DFT results

When the aqueous-phase oxidation of Ge(SiH3)(OH)2-SiH3 (a cluster representing SiGe) at the Ge-Si bond by the HO2⁻ ion (6 further explicit waters, etchant at 1 mol/L, multistep oxidation) is calculated with ωB97M-V/SMD//B3LYP-D4 (remark: this method missed its lab check), the electronic energy of the pre-reaction complex with respect to the separated reactants is -56.0 kJ/mol, the ΔE‡_el (separated reactants → TS1, Si-O bond formation) is -49.7 kJ/mol, the electronic energy of the intermediate relative to the separated reactants (with the bond whole) is -60.4 kJ/mol, the electronic energy of the second transition state relative to the separated reactants (Ge-O forms, Ge-Si breaks, O-O breaks and H transfer) is -47.7 kJ/mol and the relative electronic energy of the product complex (separated reactants set to zero) is -522.9 kJ/mol.
When the aqueous cleavage of the In-O bond of In(OH)2(H2O)-OSn(OH)3 (a cluster model of an oxide of In, Ga, Zn or Sn, such as IGZO or ITO) by oxalic acid (3 further explicit waters, etchant at 1 mol/L, a path on which the metal first binds the new group) is calculated with ωB97M-V/SMD//B3LYP-D4 (remark: this method missed its lab check; includes the metal's uptake of water; the metal may hold too few waters; forms with a further bridge, which can be much lower, were left out), the electronic energy of the pre-reaction complex with respect to the separated reactants is -84.0 kJ/mol, the ΔE‡_el (separated reactants → TS1, In-O bond formation) is -53.3 kJ/mol, the electronic energy of INT1 (scissile bond intact, new group other than water bound to the metal) relative to the isolated reactants is -133.4 kJ/mol, the Eel(INT2) − Eel(separated reactants) with the bond intact and a new non-H2O ligand on the metal is -162.0 kJ/mol, the TS3 electronic energy (In-O bond breaks, vs. free reactants) is -96.8 kJ/mol and the relative electronic energy of the product complex (separated reactants set to zero) is -102.4 kJ/mol.
When hydrolytic Si–N scission mediated by aqueous H3PO4 in a Si(NHSiH3)F2-NHSiH3 cluster representing silicon nitride (3 further explicit waters, etchant at 1 mol/L, associative path) is calculated with ωB97M-V/SMD//B3LYP-D4 (remark: this method missed its lab check), the electronic energy of the pre-reaction complex with respect to the separated reactants is -29.7 kJ/mol, the ΔE‡_el (separated reactants → TS1, Si-O bond formation) is -35.1 kJ/mol, the electronic energy change from the separated reactants to the first intermediate (adduct) is -43.1 kJ/mol, the relative electronic energy of TS2 (2 H transfers, separated reactants as zero) is -33.6 kJ/mol, the electronic energy of the addition intermediate Int2 relative to the separated-reactant asymptote is -68.6 kJ/mol and the ΔEel of the H-transfer transition state TS3 vs. separated reactants is -31.2 kJ/mol.
When Zr–O hydrolysis (cluster: ZrF3-OZr(OH)3, model for: ZrO2, reagent and solvent: water) (3 further explicit waters, in pure water, hydrolysis) is calculated with ωB97M-V/SMD//B3LYP-D4 (remark: this method missed its lab check; includes the metal's uptake of water; the metal may hold too few waters; forms with a further bridge, which can be much lower, were left out), the electronic energy of the pre-reaction complex with respect to the separated reactants is -149.0 kJ/mol, the transition-state electronic energy for Zr–O bond cleavage relative to separated reactants is -109.3 kJ/mol and the relative electronic energy of the product complex (separated reactants set to zero) is -131.6 kJ/mol.
When the aqueous cleavage of the Si-N bond of Si(NH2)2-NH in the ring Si(NH2)2NH(SiH2NH) (a cluster model of silicon nitride) by water (helped by H3PO4) (3 further explicit waters, etchant at 1 mol/L, associative path) is calculated with ωB97M-V/SMD//B3LYP-D4 (remark: this method missed its lab check), the electronic energy of the pre-reaction complex with respect to the separated reactants is -66.3 kJ/mol, the ΔE‡_el (separated reactants → TS1, Si-O bond formation) is -67.1 kJ/mol, the electronic energy change from the separated reactants to the first intermediate (adduct) is -108.5 kJ/mol, the relative electronic energy of TS2 (2 H transfers, separated reactants as zero) is -96.0 kJ/mol, the electronic energy of the addition intermediate Int2 relative to the separated-reactant asymptote is -166.9 kJ/mol and the electronic energy change from the separate reactants to transition state 3 (2 hydrogen transfers) is -130.8 kJ/mol.
When aqueous Si-H hydrolysis of the SiGe model cluster Si(GeH3)F2-H by H2O (3 further explicit waters, in pure water, associative path) is calculated with ωB97M-V/SMD//B3LYP-D4 (remark: this method missed its lab check), the electronic energy of the pre-reaction complex with respect to the separated reactants is -24.8 kJ/mol, the electronic energy of the first transition structure (Si–O formation accompanied by 2 H transfers) measured from the reactants at infinite separation is 2.4 kJ/mol, the electronic energy of the intermediate adduct with respect to the isolated reactants is -26.8 kJ/mol, the electronic energy of TS2 (Si–H bond cleavage and H transfer) relative to separated reactants is 28.8 kJ/mol and the relative electronic energy of the product complex (separated reactants set to zero) is -98.5 kJ/mol.
When the aqueous-phase Ge–Ge cleavage reaction of Ge(GeH3)F2-GeH3 (a cluster model for Ge) with HF (3 further explicit waters, etchant at 1 mol/L, direct path with no adduct) is calculated with ωB97M-V/SMD//B3LYP-D4 (remark: this method missed its lab check), the electronic energy of the pre-reaction complex with respect to the separated reactants is -25.4 kJ/mol, the electronic energy change from the separated reactants to the intermediate in which the bond is broken and the central atom bears a new group is 93.5 kJ/mol, the relative electronic energy of TS2 (2 H transfers, separated reactants as zero) is 102.4 kJ/mol and the relative electronic energy of the product complex (separated reactants set to zero) is -40.7 kJ/mol.
When the aqueous cleavage of the Si-Si bond of SiH3-SiH3 (a cluster model of silicon) by acid hydrolysis with H3O⁺ (3 further explicit waters, etchant at 1 mol/L, direct path with no adduct) is calculated with ωB97M-V/SMD//B3LYP-D4 (remark: this method missed its lab check; probably too high, as the hydronium must stay beside the bond), the electronic energy of the pre-reaction complex with respect to the separated reactants is -16.1 kJ/mol, the electronic energy of the transition state relative to the separated reactants (Si-O forms, Si-Si breaks and 2 H transfers) is 122.6 kJ/mol and the relative electronic energy of the product complex (separated reactants set to zero) is -79.4 kJ/mol.
We ran ωB97M-V/SMD//B3LYP-D4 on the aqueous oxidation of the Si-H bond of Si(OSiH3)3-H (a cluster model of silicon's native oxide) by H2O2 with HCl (3 further explicit waters, etchant at 1 mol/L, its parts already together, multistep oxidation) (remark: this method missed its lab check) and found that its electronic energy of the pre-reaction complex with respect to the separated reactants is -25.2 kJ/mol, its electronic energy of the first saddle point (Si–O bond making with H transfer) relative to the separated-reactant asymptote is 26.5 kJ/mol, its electronic energy of the intermediate adduct with respect to the isolated reactants is 24.6 kJ/mol, its electronic energy of the second transition state relative to the separated reactants (H-O forms, Si-H breaks and O-O breaks) is 65.5 kJ/mol and its relative electronic energy of the product complex (separated reactants set to zero) is -503.5 kJ/mol.
When the aqueous cleavage of the Mo-O bond of MoO2(OH)-OMoO2OH (a cluster model of MoO3) by H2SO4 (3 further explicit waters, etchant at 1 mol/L, its parts already together, a path on which the metal first binds the new group) is calculated with ωB97M-V/SMD//B3LYP-D4 (remark: this method missed its lab check; includes the metal's uptake of water; the metal may hold too few waters; forms with a further bridge, which can be much lower, were left out), the electronic energy of the pre-reaction complex with respect to the separated reactants is -60.3 kJ/mol, the ΔE‡_el (separated reactants → TS1, Mo-O bond formation) is -41.3 kJ/mol, the electronic energy of the uncleaved intermediate with a new non-water group attached to the metal, relative to the sum of the isolated reactant energies is -91.6 kJ/mol and the relative electronic energy of the product complex (separated reactants set to zero) is -25.7 kJ/mol.
When the SiH2(OH)-SiH(SiH3)2 + CH3CO3H reaction (aqueous Si-Si oxidation, cluster model of Si) (3 further explicit waters, etchant at 1 mol/L, multistep oxidation) is calculated with ωB97M-V/SMD//B3LYP-D4 (remark: this method missed its lab check), the electronic energy of the pre-reaction complex with respect to the separated reactants is -39.2 kJ/mol, the electronic energy of the first saddle point (Si–O bond making with H transfer) relative to the separated-reactant asymptote is 4.2 kJ/mol, the electronic energy change from the separated reactants to the first intermediate (adduct) is -3.1 kJ/mol, the electronic energy of the hydrogen-transfer transition state (TS2) referenced to the infinitely separated reactants is 11.1 kJ/mol, the electronic energy of the addition intermediate Int2 relative to the separated-reactant asymptote is -31.6 kJ/mol and the electronic energy of the third transition state relative to the separated reactants (Si-O forms, Si-Si breaks, O-O breaks and 2 H transfers) is 27.4 kJ/mol.
We ran ωB97M-V/SMD//B3LYP-D4 on the aqueous cleavage of the Si-N bond of Si(NH2)3-N(SiH3)2 (a cluster model of silicon nitride) by HO2⁻ (keeping its O-O bond) (3 further explicit waters, etchant at 1 mol/L, associative path) (remark: this method missed its lab check) and found that its electronic energy of the pre-reaction complex with respect to the separated reactants is -42.1 kJ/mol, its ΔE‡_el (separated reactants → TS1, Si-O bond formation) is -22.6 kJ/mol, its electronic energy of the intermediate adduct with respect to the isolated reactants is -43.9 kJ/mol, its E_elec(TS2, Si–N breaking and H transfer) − E_elec(separated reactants) is -0.7 kJ/mol and its relative electronic energy of the product complex (separated reactants set to zero) is -87.9 kJ/mol.
When aqueous-phase silicon–nitrogen bond scission by HF in silicon oxynitride modeled as the Si(OSiH3)3-NHSiH3 cluster (3 further explicit waters, etchant at 1 mol/L, associative path) is calculated with ωB97M-V/SMD//B3LYP-D4 (remark: this method missed its lab check), the electronic energy of the pre-reaction complex with respect to the separated reactants is -28.5 kJ/mol, the electronic energy of the first saddle point (Si–F bond making with H transfer) relative to the separated-reactant asymptote is -12.0 kJ/mol, the electronic energy change from the separated reactants to the first intermediate (adduct) is -30.9 kJ/mol, the electronic energy of the hydrogen-transfer transition state (TS2) referenced to the infinitely separated reactants is -21.6 kJ/mol, the electronic energy of the addition intermediate Int2 relative to the separated-reactant asymptote is -71.4 kJ/mol and the TS3 electronic energy (Si-N bond breaks, vs. free reactants) is -49.1 kJ/mol.
We ran ωB97M-V/SMD//B3LYP-D4 on the aqueous cleavage of the Si-Cl bond of SiCl3-Cl by HF (3 further explicit waters, etchant at 1 mol/L, associative path) (remark: this method missed its lab check) and found that its electronic energy of the pre-reaction complex with respect to the separated reactants is -12.6 kJ/mol, its electronic energy of the first transition structure (Si–F formation accompanied by 2 H transfers) measured from the reactants at infinite separation is 5.2 kJ/mol, its electronic energy of the intermediate adduct with respect to the isolated reactants is -52.6 kJ/mol, its electronic energy of the second saddle point (Si-Cl breaking) relative to the separated-reactant asymptote is -46.5 kJ/mol and its relative electronic energy of the product complex (separated reactants set to zero) is -61.4 kJ/mol.
When the aqueous cleavage of the In-N bond of [In(OH)3-NH2]⁻ (a cluster model of InN in an alkali) by H2O2 (keeping its O-O bond) (3 further explicit waters, etchant at 1 mol/L, a path on which the metal first binds the new group) is calculated with ωB97M-V/SMD//B3LYP-D4 (remark: this method missed its lab check; includes the metal's uptake of water; the metal may hold too few waters), the electronic energy of the pre-reaction complex with respect to the separated reactants is -135.7 kJ/mol, the electronic energy of the first transition structure (In–O formation accompanied by 2 H transfers) measured from the reactants at infinite separation is -105.6 kJ/mol, the electronic energy of the uncleaved intermediate with a new non-water group attached to the metal, relative to the sum of the isolated reactant energies is -137.0 kJ/mol, the electronic energy of the second saddle point (In-N breaking) relative to the separated-reactant asymptote is -99.7 kJ/mol and the relative electronic energy of the product complex (separated reactants set to zero) is -104.1 kJ/mol.
When the aqueous cleavage of the Si-H bond of Si(OH)-H on an edge of a ten-atom cage cut from silicon and capped with H, as on a (100) face (a cluster model of silicon) by HF2⁻ (3 further explicit waters, etchant at 1 mol/L, associative path) is calculated with ωB97M-V/SMD//B3LYP-D4 (remark: this method missed its lab check), the electronic energy of the pre-reaction complex with respect to the separated reactants is -40.8 kJ/mol, the electronic energy of the first transition structure (Si–F formation accompanied by 2 H transfers) measured from the reactants at infinite separation is -16.2 kJ/mol, the electronic energy of the intermediate adduct with respect to the isolated reactants is -29.2 kJ/mol, the electronic energy of the second transition state relative to the separated reactants (Si-H breaks and 2 H transfers) is 29.5 kJ/mol and the relative electronic energy of the product complex (separated reactants set to zero) is -99.5 kJ/mol.
We ran ωB97M-V/SMD//B3LYP-D4 on the aqueous cleavage of the Si-O bond of SiF-O at a corner of the cage Si4O6, whose other corners bear H (a cluster model of SiO2) by acid hydrolysis with H3O⁺ (3 further explicit waters, etchant at 1 mol/L, associative path) (remark: this method missed its lab check; probably too high, as the hydronium must stay beside the bond) and found that its electronic energy of the pre-reaction complex with respect to the separated reactants is -23.5 kJ/mol, its electronic energy of the first saddle point (Si–O bond making with H transfer) relative to the separated-reactant asymptote is -12.0 kJ/mol, its electronic energy change from the separated reactants to the first intermediate (adduct) is -18.3 kJ/mol, its electronic energy of the second transition state relative to the separated reactants (Si-O forms and H transfer) is -4.0 kJ/mol, its electronic energy of the addition intermediate Int2 relative to the separated-reactant asymptote is -32.5 kJ/mol and its ΔEel of the H-transfer transition state TS3 vs. separated reactants is -19.4 kJ/mol.
We ran ωB97M-V/SMD//B3LYP-D4 on the aqueous cleavage of the Si-Cl bond of Si(SiH3)3-Cl (a cluster model of silicon after a halogen's etch) by F⁻ (4 further explicit waters, etchant at 1 mol/L, associative path) (remark: this method missed its lab check) and found that its electronic energy of the pre-reaction complex with respect to the separated reactants is -36.7 kJ/mol, its electronic energy of the intermediate adduct with respect to the isolated reactants is -95.3 kJ/mol and its relative electronic energy of the product complex (separated reactants set to zero) is -98.3 kJ/mol.
When the Si-N bond-breaking reaction in wet etching of silicon nitride by aqueous F⁻ (cluster model Si(NH2)F2-NH2) (3 further explicit waters, etchant at 1 mol/L, associative path) is calculated with ωB97M-V/SMD//B3LYP-D4 (remark: this method missed its lab check), the electronic energy of the pre-reaction complex with respect to the separated reactants is -28.7 kJ/mol, the ΔE‡_el (separated reactants → TS1, Si-O bond formation) is -18.9 kJ/mol, the electronic energy change from the separated reactants to the first intermediate (adduct) is -34.6 kJ/mol, the relative electronic energy of TS2 (2 H transfers, separated reactants as zero) is -12.7 kJ/mol, the electronic energy of the addition intermediate Int2 relative to the separated-reactant asymptote is -46.4 kJ/mol and the electronic energy change from the separate reactants to transition state 3 (2 hydrogen transfers) is -37.1 kJ/mol.
We ran ωB97M-V/SMD//B3LYP-D4 on water attack on Si(OH)F2-F with Si–F bond rupture in aqueous media (3 further explicit waters, in pure water, associative path) (remark: this method missed its lab check) and found that its electronic energy of the pre-reaction complex with respect to the separated reactants is -32.7 kJ/mol, its ΔE‡_el (separated reactants → TS1, Si-O bond formation) is -30.5 kJ/mol, its electronic energy change from the separated reactants to the first intermediate (adduct) is -43.5 kJ/mol, its electronic energy of the hydrogen-transfer transition state (TS2) referenced to the infinitely separated reactants is -37.1 kJ/mol, its electronic energy of the addition intermediate Int2 relative to the separated-reactant asymptote is -53.1 kJ/mol and its TS3 electronic energy (Si-F bond breaks, vs. free reactants) is -12.4 kJ/mol.
We ran ωB97M-V/SMD//B3LYP-D4 on the aqueous cleavage of the In-O bond of In(OH)2(H2O)-OIn(OH)2(H2O) (a cluster model of In2O3) by oxalic acid (3 further explicit waters, etchant at 1 mol/L, a path on which the metal first binds the new group) (remark: this method missed its lab check; includes the metal's uptake of water; the metal may hold too few waters; forms with a further bridge, which can be much lower, were left out) and found that its electronic energy of the pre-reaction complex with respect to the separated reactants is -174.0 kJ/mol, its ΔE‡_el (separated reactants → TS1, In-O bond formation) is -133.0 kJ/mol, its electronic energy of INT1 (scissile bond intact, new group other than water bound to the metal) relative to the isolated reactants is -198.1 kJ/mol, its ΔEel(TS2, In–O formation) vs. separated reactants is -169.4 kJ/mol, its Eel(INT2) − Eel(separated reactants) with the bond intact and a new non-H2O ligand on the metal is -223.5 kJ/mol and its relative electronic energy of the product complex (separated reactants set to zero) is -176.3 kJ/mol.
We ran ωB97M-V/SMD//B3LYP-D4 on the aqueous cleavage of the Si-N bond of Si(NHSiH3)3-NH2 (a cluster model of silicon nitride) by acid hydrolysis with H3O⁺ (3 further explicit waters, etchant at 1 mol/L, associative path) (remark: this method missed its lab check) and found that its electronic energy of the pre-reaction complex with respect to the separated reactants is -80.1 kJ/mol, its ΔE‡_el (separated reactants → TS1, Si-O bond formation) is -67.9 kJ/mol, its electronic energy of the intermediate adduct with respect to the isolated reactants is -82.0 kJ/mol, its E_elec(TS2, Si–N breaking and H transfer) − E_elec(separated reactants) is -49.3 kJ/mol and its relative electronic energy of the product complex (separated reactants set to zero) is -144.2 kJ/mol.
When the attack of aqueous F⁻, accompanied by NH4⁺, on SiO2 (modeled by the Si(OSiH3)F2-OSiH3 cluster) with rupture of the Si–O bond (3 further explicit waters, etchant at 1 mol/L, its parts already together, associative path) is calculated with ωB97M-V/SMD//B3LYP-D4 (remark: this method missed its lab check), the electronic energy of the pre-reaction complex with respect to the separated reactants is -50.5 kJ/mol, the ΔE‡_el (separated reactants → TS1, Si-F bond formation) is -54.5 kJ/mol, the electronic energy change from the separated reactants to the first intermediate (adduct) is -83.6 kJ/mol, the ΔEel(TS2, Si–O formation) vs. separated reactants is -60.3 kJ/mol, the electronic energy of the addition intermediate Int2 relative to the separated-reactant asymptote is -81.4 kJ/mol and the electronic energy change from the separate reactants to transition state 3 (3 hydrogen transfers) is -30.6 kJ/mol.
We ran ωB97M-V/SMD//B3LYP-D4 on the aqueous oxidation of the Si-Ge bond of SiH2(OH)-Ge(GeH3)3 (a cluster model of SiGe) by HO2⁻ (3 further explicit waters, etchant at 1 mol/L, multistep oxidation) (remark: this method missed its lab check) and found that its electronic energy of the pre-reaction complex with respect to the separated reactants is -72.6 kJ/mol, its ΔE‡_el (separated reactants → TS1, Si-O bond formation) is -49.0 kJ/mol, its electronic energy of the intermediate adduct with respect to the isolated reactants is -71.1 kJ/mol, its electronic energy of the second transition state relative to the separated reactants (Ge-O forms, Si-Ge breaks, O-O breaks and H transfer) is -55.5 kJ/mol and its relative electronic energy of the product complex (separated reactants set to zero) is -510.6 kJ/mol.
We ran ωB97M-V/SMD//B3LYP-D4 on the aqueous cleavage of the Sn-O bond of Sn(OH)3-OSn(OH)2CH3 (a cluster model of a tin-oxo resist) by HF (3 further explicit waters, etchant at 1 mol/L, a path on which the metal first binds the new group) (remark: this method missed its lab check; includes the metal's uptake of water; the metal may hold too few waters; forms with a further bridge, which can be much lower, were left out) and found that its electronic energy of the pre-reaction complex with respect to the separated reactants is -103.4 kJ/mol, its ΔE‡_el (separated reactants → TS1, Sn-F bond formation) is -83.3 kJ/mol, its electronic energy of INT1 (scissile bond intact, new group other than water bound to the metal) relative to the isolated reactants is -145.2 kJ/mol, its electronic energy of the hydrogen-transfer transition state (TS2) referenced to the infinitely separated reactants is -106.7 kJ/mol, its Eel(INT2) − Eel(separated reactants) with the bond intact and a new non-H2O ligand on the metal is -160.1 kJ/mol and its TS3 electronic energy (Sn-O bond breaks, vs. free reactants) is -117.2 kJ/mol.
We ran ωB97M-V/SMD//B3LYP-D4 on the aqueous cleavage of the Ga-N bond of Ga(OH)2(H2O)-NHGa(OH)2(H2O) (a cluster model of GaN) by HF2⁻ with NH4⁺ (3 further explicit waters, etchant at 1 mol/L, its parts already together, a path on which the metal first binds the new group) (remark: this method missed its lab check; includes the metal's uptake of water; the metal may hold too few waters; forms with a further bridge, which can be much lower, were left out) and found that its electronic energy of the pre-reaction complex with respect to the separated reactants is -85.8 kJ/mol, its ΔE‡_el (separated reactants → TS1, Ga-F bond formation) is -72.9 kJ/mol, its electronic energy of INT1 (scissile bond intact, new group other than water bound to the metal) relative to the isolated reactants is -100.6 kJ/mol, its ΔEel(TS2, Ga–F formation) vs. separated reactants is -85.7 kJ/mol, its Eel(INT2) − Eel(separated reactants) with the bond intact and a new non-H2O ligand on the metal is -123.0 kJ/mol and its TS3 electronic energy (Ga-N bond breaks, vs. free reactants) is -58.6 kJ/mol.
When the aqueous cleavage of the Si-N bond of Si(OH)3-N(SiH3)2 (a cluster model of silicon nitride) by HO2⁻ (keeping its O-O bond) (3 further explicit waters, etchant at 1 mol/L, associative path) is calculated with ωB97M-V/SMD//B3LYP-D4 (remark: this method missed its lab check), the electronic energy of the pre-reaction complex with respect to the separated reactants is -85.5 kJ/mol, the ΔE‡_el (separated reactants → TS1, Si-O bond formation) is -50.8 kJ/mol, the electronic energy change from the separated reactants to the first intermediate (adduct) is -71.7 kJ/mol, the electronic energy of the hydrogen-transfer transition state (TS2) referenced to the infinitely separated reactants is -13.0 kJ/mol, the electronic energy of the addition intermediate Int2 relative to the separated-reactant asymptote is -16.9 kJ/mol and the TS3 electronic energy (Si-N bond breaks, vs. free reactants) is -24.9 kJ/mol.
When the reaction SiH2(GeH3)-GeH3 + HO2⁻ (aq, Si-Ge cleavage, anion O-O bond kept, SiGe cluster model) (3 further explicit waters, etchant at 1 mol/L, associative path) is calculated with ωB97M-V/SMD//B3LYP-D4 (remark: this method missed its lab check), the electronic energy of the pre-reaction complex with respect to the separated reactants is -26.3 kJ/mol, the ΔE‡_el (separated reactants → TS1, Si-O bond formation) is -28.1 kJ/mol, the electronic energy change from the separated reactants to the first intermediate (adduct) is -39.4 kJ/mol, the electronic energy of the second intermediate (bond cleaved, new group on the central atom) relative to the separated reactants is -26.2 kJ/mol, the ΔEel of the H-transfer transition state TS3 vs. separated reactants is -0.3 kJ/mol and the relative electronic energy of the product complex (separated reactants set to zero) is -99.0 kJ/mol.
We ran ωB97M-V/SMD//B3LYP-D4 on the aqueous oxidation of the Si-Si bond of Si(OH)3-SiH3 (a cluster model of silicon) by HO2⁻ (4 further explicit waters, etchant at 1 mol/L, multistep oxidation) (remark: this method missed its lab check) and found that its electronic energy of the pre-reaction complex with respect to the separated reactants is -79.1 kJ/mol, its ΔE‡_el (separated reactants → TS1, Si-O bond formation) is -43.9 kJ/mol, its electronic energy of the intermediate adduct with respect to the isolated reactants is -71.9 kJ/mol, its electronic energy of the second transition state relative to the separated reactants (Si-O forms, Si-Si breaks, O-O breaks and H transfer) is -38.0 kJ/mol and its relative electronic energy of the product complex (separated reactants set to zero) is -625.3 kJ/mol.
When the aqueous cleavage of the Si-N bond of SiCl(OH)2-NHSiH3 (a cluster model of nitride with leftover Cl) by OH⁻ (3 further explicit waters, etchant at 1 mol/L, associative path) is calculated with ωB97M-V/SMD//B3LYP-D4 (remark: this method missed its lab check), the electronic energy of the pre-reaction complex with respect to the separated reactants is -98.7 kJ/mol, the electronic energy of the first saddle point (Si–O bond making with H transfer) relative to the separated-reactant asymptote is -37.8 kJ/mol, the electronic energy of the intermediate adduct with respect to the isolated reactants is -107.8 kJ/mol, the electronic energy of TS2 (Si–N bond cleavage and 2 H transfers) relative to separated reactants is -29.8 kJ/mol and the relative electronic energy of the product complex (separated reactants set to zero) is -123.8 kJ/mol.
We ran ωB97M-V/SMD//B3LYP-D4 on hydrolytic silicon–silicon bond rupture facilitated by ethane-1,2-diamine in a Si(OH)3-SiH3 cluster representing silicon in aqueous medium (3 further explicit waters, etchant at 1 mol/L, associative path) (remark: this method missed its lab check) and found that its electronic energy of the pre-reaction complex with respect to the separated reactants is -65.2 kJ/mol, its electronic energy of the first transition structure (Si–O formation accompanied by 2 H transfers) measured from the reactants at infinite separation is -13.0 kJ/mol, its electronic energy change from the separated reactants to the first intermediate (adduct) is -39.3 kJ/mol, its second-transition-state electronic energy ΔE measured from the isolated reactants (Si–Si bond scission) is -28.4 kJ/mol, its electronic energy of the second intermediate (bond cleaved, new group on the central atom) relative to the separated reactants is -66.8 kJ/mol and its electronic energy of the third intermediate relative to the separated reactants (with the bond broken and a new group on the center) is -64.1 kJ/mol.
When the scission by aqueous HF2⁻ of the Nb–N bond in a NbO(OH)2-NHNbO(OH)2 cluster modeling the oxidized surface of niobium nitride (3 further explicit waters, etchant at 1 mol/L, a path on which the metal first binds the new group) is calculated with ωB97M-V/SMD//B3LYP-D4 (remark: this method missed its lab check; includes the metal's uptake of water; the metal may hold too few waters; forms with a further bridge, which can be much lower, were left out), the electronic energy of the pre-reaction complex with respect to the separated reactants is -135.0 kJ/mol, the ΔE‡_el (separated reactants → TS1, Nb-F bond formation) is -106.2 kJ/mol, the electronic energy of INT1 (scissile bond intact, new group other than water bound to the metal) relative to the isolated reactants is -197.8 kJ/mol, the ΔEel(TS2, Nb–F formation) vs. separated reactants is -188.1 kJ/mol, the Eel(INT2) − Eel(separated reactants) with the bond intact and a new non-H2O ligand on the metal is -208.7 kJ/mol and the relative electronic energy of the product complex (separated reactants set to zero) is -225.5 kJ/mol.